## Ba5SrS2Se4 (C2/m)
r2SCAN+D3(BJ)+SOC results
Ba<sub>3</sub>SSe<sub>2</sub>–Sr<sub>3</sub>SSe<sub>2</sub> mixing energy (Immm endmembers as reference): 9.710 meV atom⁻¹